SrNiNpS3 (Cmcm) | DFT (r2SCAN) | Bader volume averaged over Sr sites 18.6 Å³ | Bader volume averaged over Ni sites 13.1 Å³ | Bader volume averaged over Np sites 19.0 Å³ | Bader volume averaged over S sites 25.9 Å³
Ag5CuCl8 (I-4) | r2SCAN+U+rVV10 | Bader volume averaged over Ag sites 18.8 Å³ | Bader volume averaged over Cu sites 12.5 Å³ | Bader volume averaged over Cl sites 25.3 Å³
MnCu4Au (F-43m) | DFT (r2SCAN) | Bader volume averaged over Mn sites 11.8 Å³ | Bader volume averaged over Cu sites 11.9 Å³ | Bader volume averaged over Au sites 20.0 Å³
BFe₂O₁₂P₃ (P6₃/m) | r2SCAN+U | Bader volume averaged over Fe sites 7.6 Å³ | Bader volume averaged over B sites 1.6 Å³ | Bader volume averaged over P sites 2.7 Å³ | Bader volume averaged over O sites 15.2 Å³